Simulation summary

DFT-r2SCAN gives Cl_O in amorphous Ga-Zn oxide (Ga:Zn = 1:5) (former O site (4 × Zn, originally 1.96, 2.00, 2.02, 2.03 Å), EF at CB edge, vs. 1/2 Cl2 and 1/2 O2) (remark: a learned potential made the glass; not checked against measurements; one site in one model; in a larger cell the conduction band may take its electrons; the ion has left its site, so it's more like an interstitial near a neutral vacancy) a formation energy (charge -1) of 3.38 eV.

ωB97X-D3(BJ) gives the gas-phase reaction MoCl5 + cyclo[NHSiH2NHSiH2] → Mo(NHSiH2NHSiH2Cl)Cl4 (second reactant: a molecular model of a silazane ring of two Si; surface modeled: silicon nitride) a Mo-Cl distance (reacting bond in the first reactant) of 2.28 Å, a Mo-Cl Mayer bond order (reacting bond in the first reactant) of 1.13 and a Hirshfeld charge on the Mo in the first reactant of 0.65 e.

RPBE predicts that Si substituting for Co at the Σ5 (310)[001] symmetric tilt grain boundary in fluorite CoSi2 (1.12 solutes per nm² of boundary) (remark: not checked against measurements; a lower structure may exist) has a segregation energy from the same sort of site in bulk CoSi2 (negative if bound) (most stable site) of -1.03 eV.

r2SCAN + one-dimensional multiphonon theory with HSE06 coupling gives Mn on Hf's site in monoclinic HfO2 (P21/c) (net spin 4 μB at charge -1 and 5 μB at charge -2) (remark: from an extrapolated curve; such values missed their lab check badly, and real capture can be far faster) a direct multiphonon capture cross-section at 300 K (electron capture at charge -1) of 3.5e-19 cm².

ωB97M-V//ωB97X-D3(BJ) gives the gas-phase dissociation ZrCpMe⁺ → ZrMe + Cp⁺ (remark: not checked against measurements; a ground state's spin is unsure) a dissociation energy at 0 K of 7.09 eV.

LAK on r2SCAN geometries predicts that a Zn atom (bonded to 5 O at 2.00 to 2.17 Å) in amorphous In-Ga-Zn oxide (In:Ga:Zn = 1:1:2) (defect-free, quenched sample 2) (remark: such values missed their lab check; a learned potential made the glass) has a quadrupole coupling C_Q of ⁶⁷Zn of 21.9 MHz.

DFT-r2SCAN predicts that hydrogen in an interstitial position next to a boron-on-gallium substitution in cubic GaAs (charge 0, C3v symmetry, local vibrational mode: the 4th highest of 4) has a harmonic wavenumber of 494 cm-1, a harmonic wavenumber (D in place of the defect's H) of 477 cm-1 and a harmonic wavenumber (¹⁰B in place of ¹¹B at the defect's B) of 515 cm-1.

r2SCAN+rVV10 predicts that tricarbonyl(trimethylenemethane)ruthenium adsorbed on a full inhibitor layer of aniline (bound by aniline → C6H6N* + ½ H2; 2.0 per nm²) on pristine W(110) (slab cell with a surface area of 1.48 nm²) (remark: not checked against measurements; the adsorbed molecule has taken so much charge that it has all but reacted) has a molecular adsorption energy (negative if bound) of -4.97 eV.

rev-vdW-DF2 predicts that BH2N(CH3)2(ads) → BHN(CH3)2(ads) + H(ads) on the Mo(321) surface has a B-H distance in the transition state (breaking bond) of 1.77 Å, a magnitude of the transition state's imaginary frequency (rigid slab) of 539 cm-1, a net Bader charge on the adsorbate in the transition state of -0.89 e and a zero-point correction to the forward barrier of -0.14 eV.

harmonic transition-state theory on optB88-vdW//rev-vdW-DF2 predicts that the reaction Si3H8* → SiH3SiHSiH3* + H* on Ru/Si-terminated CsCl-type RuSi(110) precovered with 1.2 dmbd per nm² (1.7 nm² cell, dmbd: 2,3-dimethylbutadiene) (remark: the same calculation in rev-vdW-DF2 missed its lab check on clean surfaces' barriers; an adsorbate has partly split; it may split as it lands; the surface itself rearranges) has a log10 of the forward rate constant in s⁻¹ (200 °C) of 5.3, a log10 of the forward rate constant in s⁻¹ (300 °C) of 6.6 and a log10 of the forward rate constant in s⁻¹ (400 °C) of 7.5.

LAK on r2SCAN geometries gives a Ga atom (bonded to 5 O; to 4 O without the defect; 2.95 Å from the defect) at interstitial H (charge -1; as a hydroxyl; nearest metals Zn at 2.6 Å, In at 2.7 Å, In at 2.7 Å, In at 2.7 Å and In at 2.9 Å) in amorphous InGaZnO4 cooled from the melt at 270 K/ps (remark: such values missed their lab check; a learned potential made the glass; it may ionize in a larger cell; metals trap two of the electrons, and in HSE06 such forms are almost never as stable as charge +1; the sign means little, as η is near 1) a quadrupole coupling C_Q of ⁷¹Ga of -16.0 MHz.

PBEsol (partly with r2SCAN force constants) + T-matrix and Boltzmann transport predicts that a molybdenum-on-boron substitution in cubic BN (defect conc. 1E20/cm3, q = +1, 2 unpaired e⁻, excl. free-carrier scattering) (remark: the same calculation in r2SCAN missed its lab check on dopants that give free carriers; the defect's scattering is probably a little low; leaves out scattering by the defect's spin or reorientation; from a small supercell, whose images affect the defect strongly) has a reduction of the lattice thermal conductivity at 300 K of 63 % and an added thermal resistivity at 300 K of 1.9 m K/kW.